Simulation summary

orthorhombic NiTiSi2 (Cmcm, #63) was studied in DFT-PBEsol, where its calculated band-gap energy equals 0.0 eV.
BAl5N5Sb (P3m1) was studied in mBEEF, where its calculated band-gap energy equals 0.0 eV.
cubic RhTiLiGe (F-43m, #216) was studied in DFT-PBEsol, where its calculated band-gap energy equals 1.1 eV.
tetragonal TiCdRb2O4 (I-4, #82) (lattice parameters set to K2CdTiO4 values) was studied in DFT-HSE06 (remark: doubtful: it relaxed to a cell whose proportions differ from the given one's by over 8%), where its calculated band-gap energy equals 4.7 eV.
Within DFT-HSE06, rhombohedral ordered TiSe1.5Te0.5 (R3m, #160) (remark: doubtful) is found to have a calculated band-gap energy of 0.4 eV.
Within DFT-PBEsol, tetragonal Au5Co4 (I4/mmm, #139) is found to have a calculated band-gap energy of 0.0 eV.
Within DFT (LDA), orthorhombic Al4NiPtCu2 (Fmm2, #42) is found to have a calculated band-gap energy of 0.0 eV.
Within rev-vdW-DF2, MoPtSe3Te (Cm) is found to have a calculated band-gap energy of 0.0 eV.
Within DFT-PBEsol, PtCu4In (P-6m2) (on the lattice of PtNi4In) is found to have a calculated band-gap energy of 0.0 eV.
Within HISS+SOC, tetragonal SrSb4O6Br2 (I4/mmm, #139) ((001) biaxial strain, ε = -1.5%) is found to have a calculated band-gap energy of 1.9 eV.
AuSi (P63/mmc) was studied in HISS+SOC, where its calculated band-gap energy equals 0.0 eV.
Within LDA+SOC, LiMgNiPb (F-43m) is found to have a calculated band-gap energy of 0.0 eV.